* argutite (germanium oxide), Fe<sub>Ge</sub> center, M<sub>tot</sub> = 3 μ_B at q = +1, M<sub>tot</sub> = 2 μ_B at q = 0: HISS (remark: such values missed their lab check) E<sub>rel</sub> (q = +1, from the q = 0 geometry) 0.67 eV, electron–phonon coupling strength (Huang–Rhys factor) in charge state +1, from the geometry of charge state 0 10, effective vibrational energy ħΩ of the charge +1 state along the +1/0 configuration coordinate 51 meV, E<sub>rel</sub> (q = 0, from the q = +1 geometry) 0.70 eV, electron–phonon coupling strength (Huang–Rhys factor) in charge state 0, from the geometry of charge state +1 11, effective vibrational energy ħΩ of the charge 0 state along the +1/0 configuration coordinate 54 meV
* m-zirconium oxide, vanadium-for-Zr substitution, M<sub>tot</sub> = 1 μ_B at q = 0, M<sub>tot</sub> = 2 μ_B at q = -1: DD-r²SCAN (remark: such values missed their lab check) E<sub>rel</sub> (q = 0, from the q = -1 geometry) 1.13 eV, electron–phonon coupling strength (Huang–Rhys factor) in charge state 0, from the geometry of charge state -1 27, effective vibrational energy ħΩ of the charge 0 state along the 0/-1 configuration coordinate 37 meV, E<sub>rel</sub> (q = -1, from the q = 0 geometry) 1.52 eV, electron–phonon coupling strength (Huang–Rhys factor) in charge state -1, from the geometry of charge state 0 39, effective vibrational energy ħΩ of the charge -1 state along the 0/-1 configuration coordinate 35 meV
* wurtzite gallium mononitride, nearest-neighbor Sc<sub>Ga</sub>–F<sub>N</sub> pair, M<sub>tot</sub> = 0 μ_B at q = +2, M<sub>tot</sub> = 1 μ_B at q = +1: HSE06 (remark: one charge is never the lowest (negative U); from an extrapolated curve; such values missed their lab check) E<sub>rel</sub> (q = +1, from the q = +2 geometry) 1.34 eV
* c-boron nitride, N<sub>B</sub> center, M<sub>tot</sub> = 0 μ_B at q = 0, M<sub>tot</sub> = 1 μ_B at q = -1: DD-r²SCAN (remark: a lower electronic state was found; such values missed their lab check) E<sub>rel</sub> (q = 0, from the q = -1 geometry) 2.11 eV, electron–phonon coupling strength (Huang–Rhys factor) in charge state 0, from the geometry of charge state -1 21, effective vibrational energy ħΩ of the charge 0 state along the 0/-1 configuration coordinate 96 meV, effective vibrational energy ħΩ of the charge -1 state along the 0/-1 configuration coordinate 78 meV, luminescence band width at 0 K for capture of a hole by the defect with charge -1 0.63 eV
* diamond cubic Si [Fd-3m], Bi on Si's site next to interstitial N, net spin 0 μB at charge +2 and 1 μB at charge +1: HISS (remark: such values missed their lab check) E<sub>rel</sub> (q = +2, from the q = +1 geometry) 0.19 eV, electron–phonon coupling strength (Huang–Rhys factor) in charge state +2, from the geometry of charge state +1 8.1, effective vibrational energy ħΩ of the charge +2 state along the +2/+1 configuration coordinate 23 meV, E<sub>rel</sub> (q = +1, from the q = +2 geometry) 0.13 eV, electron–phonon coupling strength (Huang–Rhys factor) in charge state +1, from the geometry of charge state +2 5.4, effective vibrational energy ħΩ of the charge +1 state along the +2/+1 configuration coordinate 23 meV
* α-Al2O3 [R-3c], Ni on Al's site, net spin 0 μB at charge +1 and 1 μB at charge 0: DD-r²SCAN (remark: a lower electronic state was found; such values missed their lab check) E<sub>rel</sub> (q = +1, from the q = 0 geometry) 1.27 eV, electron–phonon coupling strength (Huang–Rhys factor) in charge state +1, from the geometry of charge state 0 16, effective vibrational energy ħΩ of the charge +1 state along the +1/0 configuration coordinate 69 meV, E<sub>rel</sub> (q = 0, from the q = +1 geometry) 1.35 eV, electron–phonon coupling strength (Huang–Rhys factor) in charge state 0, from the geometry of charge state +1 18, effective vibrational energy ħΩ of the charge 0 state along the +1/0 configuration coordinate 68 meV
* anatase (titanium(IV) oxide), Vac<sub>Ti</sub> center, total magnetic moment 2 μB for q = 0 and 1 μB for q = -1, metastable configuration at q = -1: r2SCAN (remark: one charge is never the lowest (negative U); such values missed their lab check) E<sub>rel</sub> (q = 0, from the q = -1 geometry) 1.21 eV, electron–phonon coupling strength (Huang–Rhys factor) in charge state 0, from the geometry of charge state -1 41, effective vibrational energy ħΩ of the charge 0 state along the 0/-1 configuration coordinate 25 meV, effective vibrational energy ħΩ of the charge -1 state along the 0/-1 configuration coordinate 34 meV
* HfZrO<sub>4</sub> (hafnium zirconate) [Pc], nearest-neighbor H<sub>i</sub>–Mg<sub>Hf</sub> pair, total magnetic moment 1 μB for q = 0 and 0 μB for q = -1, metastable configuration at q = -1: HSE06 (remark: one charge is never the lowest (negative U); from an extrapolated curve; such values missed their lab check) E<sub>rel</sub> (q = 0, from the q = -1 geometry) 1.21 eV, electron–phonon coupling strength (Huang–Rhys factor) in charge state 0, from the geometry of charge state -1 32
* monoclinic HfO2 [P21/c], Ti on Hf's site next to interstitial Li, net spin 1 μB at charge +2 and 0 μB at charge +1: HISS (remark: the same atoms are lower as another defect; such values missed their lab check) E<sub>rel</sub> (q = +2, from the q = +1 geometry) 1.31 eV, electron–phonon coupling strength (Huang–Rhys factor) in charge state +2, from the geometry of charge state +1 37, effective vibrational energy ħΩ of the charge +2 state along the +2/+1 configuration coordinate 30 meV, E<sub>rel</sub> (q = +1, from the q = +2 geometry) 1.43 eV, electron–phonon coupling strength (Huang–Rhys factor) in charge state +1, from the geometry of charge state +2 40, effective vibrational energy ħΩ of the charge +1 state along the +2/+1 configuration coordinate 31 meV
* wurtzite aluminium nitride, K<sub>Al</sub> center, M<sub>tot</sub> = 1 μ_B at q = -1, M<sub>tot</sub> = 0 μ_B at q = -2: HISS (remark: such values missed their lab check) E<sub>rel</sub> (q = -1, from the q = -2 geometry) 0.96 eV, electron–phonon coupling strength (Huang–Rhys factor) in charge state -1, from the geometry of charge state -2 20, effective vibrational energy ħΩ of the charge -1 state along the -1/-2 configuration coordinate 43 meV, E<sub>rel</sub> (q = -2, from the q = -1 geometry) 1.00 eV, electron–phonon coupling strength (Huang–Rhys factor) in charge state -2, from the geometry of charge state -1 19, effective vibrational energy ħΩ of the charge -2 state along the -1/-2 configuration coordinate 46 meV
* α-quartz SiO2 [P3221], Sn on Si's site next to a vacancy of Si, net spin 0 μB at charge -2 and 1 μB at charge -3: HSE06 (remark: the same atoms are lower as another defect; a lower electronic state was found; it has rearranged away from the named sites; one charge is never the lowest (negative U); an unsure charge correction; such values missed their lab check) E<sub>rel</sub> (q = -2, from the q = -3 geometry) 5.37 eV
* 4H-carborundum, nearest-neighbor Si<sub>C</sub>–Mg<sub>Si</sub> pair, C(k) and Si(k) sites, spin moment 2 μB in the +2 charge state and 1 μB in the +1 charge state, with the +1 state in a metastable geometry: HISS (remark: one charge is never the lowest (negative U); it has rearranged away from the named sites; such values missed their lab check) E<sub>rel</sub> (q = +2, from the q = +1 geometry) 0.41 eV, electron–phonon coupling strength (Huang–Rhys factor) in charge state +2, from the geometry of charge state +1 7.2, effective vibrational energy ħΩ of the charge +2 state along the +2/+1 configuration coordinate 49 meV, E<sub>rel</sub> (q = +1, from the q = +2 geometry) 0.38 eV, electron–phonon coupling strength (Huang–Rhys factor) in charge state +1, from the geometry of charge state +2 6.8, effective vibrational energy ħΩ of the charge +1 state along the +2/+1 configuration coordinate 49 meV
* zinc-blende GaP [F-43m], Nb on Ga's site, net spin 1 μB at charge +1 and 2 μB at charge 0: HISS (remark: such values missed their lab check) E<sub>rel</sub> (q = +1, from the q = 0 geometry) 0.14 eV, electron–phonon coupling strength (Huang–Rhys factor) in charge state +1, from the geometry of charge state 0 4.9, effective vibrational energy ħΩ of the charge +1 state along the +1/0 configuration coordinate 26 meV, E<sub>rel</sub> (q = 0, from the q = +1 geometry) 0.14 eV, electron–phonon coupling strength (Huang–Rhys factor) in charge state 0, from the geometry of charge state +1 4.8, effective vibrational energy ħΩ of the charge 0 state along the +1/0 configuration coordinate 27 meV